Simulation summary

Task: estimate the r²SCAN result for rhombohedral Ba3Lu4O9 (R32, rhombohedral).
Answer: in-plane (ab) hole effective mass 6.0 m0 and effective hole mass along the crystallographic c axis 1.7 m0